DFT results

amorphous SiO$_{2}$ with 4.1 OH/nm², reaction [C2H5O]* + MoO2Cl2 → Cl* + [C2H5O]MoO2Cl at a full inhibitor layer of ethanol (bound by EtOH + OH* → C2H5O* + H2O; 3.4 per nm²), less one molecule per cell,, 1.45 nm² cell, gas at 10 Pa | transition-state theory on r2SCAN+rVV10 (remark: not checked against measurements; one patch of a glass that a learned potential made; the slab has a lower form; with estimated vibrations) | log10 of the pre-exponential factor for the reaction from the adsorbed state in s⁻¹ at 400 °C 13.2 | lg(k/s⁻¹) for the reaction starting from the adsorbed state, 400 °C 3.7
amorphous Si3N4 with 4.3 NH2 and 4.3 NH per nm², reaction RuO4 → RuO4* (in which the surface's Si-N bond parts) at a full inhibitor layer of benzenethiol (bound by PhSH + NH2* → C6H5S* + NH3; 3.4 per nm²), less one molecule per cell,, 1.16 nm² cell, gas at 10 Pa | transition-state theory on r2SCAN+rVV10 (remark: not checked against measurements; a higher saddle may lie on the way; from a constrained structure, not a true saddle; its edge-sharing tetrahedra may be unusually reactive; one patch of a glass that a learned potential made; the slab has a lower form; with estimated vibrations) | log10 of the pre-exponential factor for the reaction from the adsorbed state in s⁻¹ at 250 °C 12.3 | lg(k/s⁻¹) for the reaction starting from the adsorbed state, 250 °C -13.5
clean TiN(100) surface, reaction [C6H5S]* + MoCl5 → Cl* + [C6H5S]MoCl4* at a full inhibitor layer of benzenethiol (bound by PhSH → C6H5S* + ½ H2; 2.8 per nm²), 1.78 nm² cell, gas at 10 Pa | transition-state theory on r2SCAN+rVV10 (remark: not checked against measurements; from a constrained structure, not a true saddle; the top lies beyond the product, and no barrier on the way was located; with estimated vibrations) | log10 of the pre-exponential factor for the reaction from the adsorbed state in s⁻¹ at 400 °C 13.2
Si$_{0.5}$Ge$_{0.5}$(100)-(2×1):H (1 H per dimer atom), reaction Si-H* + SiH3Me → Si-SiH2Me* + H2 (SiH3Me = methylsilane), 1.22 nm² cell, gas at 10 Pa | transition-state theory on r2SCAN+rVV10 (remark: this method missed its lab check on sticking probabilities; one random arrangement of the alloy; other bonds change too; with estimated vibrations) | log10 of the pre-exponential factor for the reaction from the adsorbed state in s⁻¹ at 250 °C 11.8 | lg(k/s⁻¹) for the reaction starting from the adsorbed state, 250 °C -9.3
amorphous Al$_{2}$O$_{3}$ with 7.2 OH/nm², reaction MoCl5 → MoCl4* + Cl* at a full inhibitor layer of ethanol (bound by EtOH + OH* → C2H5O* + H2O; 5.4 per nm²), less one molecule per cell,, 1.11 nm² cell, gas at 10 Pa | transition-state theory on r2SCAN+rVV10 (remark: not checked against measurements; from a constrained structure, not a true saddle; one patch of a glass that a learned potential made; the slab has a lower form; the true top may be higher; with estimated vibrations) | log10 of the pre-exponential factor for the reaction from the adsorbed state in s⁻¹ at 400 °C 13.2 | lg(k/s⁻¹) for the reaction starting from the adsorbed state, 400 °C -2.4
clean Ru(0001) surface, reaction Ru(dmbd)(CO)3 → Ru(dmbd)(CO)2* + CO* (Ru(dmbd)(CO)3 = tricarbonyl(2,3-dimethylbutadiene)ruthenium) at a full inhibitor layer of trimethoxy(propyl)silane (bound by Si(nPr)(OMe)3 → SiC6H15O3* + ½ H2; 1.9 per nm²), 1.57 nm² cell, gas at 10 Pa | transition-state theory on r2SCAN+rVV10 (remark: not checked against measurements; from a constrained structure, not a true saddle; the inhibitors move aside, over an unknown barrier; the top may be a constrained point on the way into the layer; with estimated vibrations) | log10 of the pre-exponential factor for the reaction from the adsorbed state in s⁻¹ at 250 °C 12.1 | lg(k/s⁻¹) for the reaction starting from the adsorbed state, 250 °C -13.4
amorphous HfO$_{2}$ with 6.7 OH/nm², reaction [C4H9S]* + HfCp2Cl2 → Cl* + [C4H9S]Hf(C5H5)2Cl (HfCp2Cl2 = dichlorobis(cyclopentadienyl)hafnium) at a full inhibitor layer of butanethiol (bound by BuSH + OH* → C4H9S* + H2O; 3.3 per nm²), less one molecule per cell,, 1.19 nm² cell, gas at 10 Pa | transition-state theory on r2SCAN+rVV10 (remark: not checked against measurements; from a constrained structure, not a true saddle; one patch of a glass that a learned potential made; the constraint may raise the top; the products lie above the transition state; with estimated vibrations) | log10 of the pre-exponential factor for the reaction from the adsorbed state in s⁻¹ at 250 °C 13.4 | lg(k/s⁻¹) for the reaction starting from the adsorbed state, 250 °C 4.4
clean W(110) surface, reaction Hf(NMe2)4 → Hf(NMe2)3* + NMe2* (Hf(NMe2)4 = tetrakis(dimethylamido)hafnium) at a full inhibitor layer of ethanol (bound by EtOH → C2H5O* + ½ H2; 6.7 per nm²), less one molecule per cell,, 1.48 nm² cell, gas at 10 Pa | transition-state theory on r2SCAN+rVV10 (remark: not checked against measurements; from a constrained structure, not a true saddle; the reference layer relaxed to a lower form; with estimated vibrations) | log10 of the pre-exponential factor for the reaction from the adsorbed state in s⁻¹ at 250 °C 8.2 | lg(k/s⁻¹) for the reaction starting from the adsorbed state, 250 °C -19.2
bare Mo(110), reaction [C5H14NSi]* + Ru(EtCp)2 → EtCp* + [C5H14NSi]Ru(EtCp)* (Ru(EtCp)2 = bis(ethylcyclopentadienyl)ruthenium) at a full inhibitor layer of (dimethylamino)trimethylsilane (bound by SiMe3(NMe2) → SiC5H14N* + ½ H2; 2.0 per nm²), 1.54 nm² cell, gas at 10 Pa | transition-state theory on r2SCAN+rVV10 (remark: not checked against measurements; from a constrained structure, not a true saddle; with estimated vibrations) | log10 of the pre-exponential factor for the reaction from the adsorbed state in s⁻¹ at 250 °C 12.9 | lg(k/s⁻¹) for the reaction starting from the adsorbed state, 250 °C -27.3
clean Cu(111) surface, reaction Si2Cl6 → Si2Cl5* + Cl*, 0.88 nm² cell, gas at 10 Pa | transition-state theory on r2SCAN+rVV10 (remark: this method missed its lab check on sticking probabilities; a lower, reacted state exists) | log10 of the pre-exponential factor for the reaction from the adsorbed state in s⁻¹ at 250 °C 12.8 | lg(k/s⁻¹) for the reaction starting from the adsorbed state, 250 °C 6.5
amorphous MoO$_{3}$, OH coverage 4.1 nm⁻² (native MoOx model), reaction [C4H9O3P]H* + HfCl4 → [C4H9O3P]HfCl3* + HCl at a full inhibitor layer of butylphosphonic acid (bound by BuPO3H2 + OH* → PC4H10O3* + H2O; 3.4 per nm²), less one molecule per cell,, 1.46 nm² cell, gas at 10 Pa | transition-state theory on r2SCAN+rVV10 (remark: not checked against measurements; a structure isn't fully relaxed; from a constrained structure, not a true saddle; one patch of a glass that a learned potential made; the reference layer relaxed to a lower form; with estimated vibrations) | log10 of the pre-exponential factor for the reaction from the adsorbed state in s⁻¹ at 250 °C 13.1 | lg(k/s⁻¹) for the reaction starting from the adsorbed state, 250 °C 7.3
Cl/Si(100)-(2×1) at one Cl per dimer atom, reaction BuSH → SBu* + H* (by S-H scission, opening one of the surface's Si-Si bonds; BuSH = butanethiol), 1.18 nm² cell, gas at 10 Pa | transition-state theory on r2SCAN+rVV10 (remark: this method missed its lab check on sticking probabilities; with estimated vibrations) | log10 of the pre-exponential factor for the reaction from the adsorbed state in s⁻¹ at 250 °C 10.8 | lg(k/s⁻¹) for the reaction starting from the adsorbed state, 250 °C -3.3
Cu native-oxide surrogate, Cu$_{2}$O(100) with 5.6 bridging OH per square nanometer, reaction O-H* + MoO2Br2 → O-MoOBr2(OH)*, 1.43 nm² cell, gas at 10 Pa | transition-state theory on r2SCAN+rVV10 (remark: this method missed its lab check on sticking probabilities; an electron probably moves on adsorption; with estimated vibrations) | log10 of the pre-exponential factor for the reaction from the adsorbed state in s⁻¹ at 250 °C 12.8 | lg(k/s⁻¹) for the reaction starting from the adsorbed state, 250 °C 2.2